Computed values

HSE run on orthorhombic Cu2O3Si in Imm2, (051) face, top layer a half layer of O, then Cu, from the bulk band edges finished: ionization potential = 6.82 eV
r²SCAN run on 6H-perovskite Ba3O9Ru2Y finished: volume = 14.6 Å³ per atom
HSE run on orthorhombic S3SnZr in Pnma, (101) face, top layer Sn, then S and S, from the bulk band edges finished: electron affinity = 3.77 eV
r2SCAN+rVV10 run on monoclinic N2O6Pd in P2_1/c, (10-1) face, top layer a half layer of O, then N, O, a half layer of O, a half layer of O, Pd, N, O, a half layer of O and 2 O finished: tensile surface stress averaged over directions = 0.1 N/m
r2SCAN+rVV10 run on rhombohedral AlBaCaCu in R3m finished: energy of formation = -0.12 eV per atom
r²SCAN run on tetragonal Fe6GeSi in P4/mmm, (101) face, top layer a half layer of Fe, then 2 Fe and GeSi finished: tensile surface stress averaged over directions = 0.8 N/m
HSE run on monoclinic GaInO4Zn in P2/m, complex of a Hf-on-In substitution and a vacancy on the Ga sublattice, ordered mixed crystal (remark: the host may rearrange around Hf_In–v_Ga(+1); Hf_In–v_Ga can rearrange into a lower defect; the host may rearrange around v_Ga(0); v_Ga can rearrange into a lower defect) finished: binding energy (positive if they attract) (Hf_In(+1) + v_Ga(0) → Hf_In–v_Ga(+1)) = 0.17 eV
r2SCAN+rVV10 run on orthorhombic Br3CsCu in C222_1, (110) face, top layer Cs, then Br finished: outer atoms move out from slab middle (Cs) = -0.23 Å
r2SCAN+rVV10 run on Mg0.75Cd0.25GeAs2 in I-42d, randomly mixed alloy finished: mean nearest neighbour distances (Cd–As) = 2.64 Å, mean nearest neighbour distances (Mg–As) = 2.61 Å
r²SCAN run on NiSbTe in Pmn21, (001) surface, ending in Te over Ni finished: work function = 4.97 eV
r²SCAN run on Ta4CoP in P4/mcc, (001) surface, ending in half a plane of CoP over 4 Ta finished: outer atoms move out from slab middle (Co) = -0.07 Å, outer atoms move out from slab middle (P) = -0.12 Å
HSE run on SrCrF4 in I4/mcm, (100) surface, ending in 2 F over SrCr, from the bulk band edges finished: electron affinity = 1.96 eV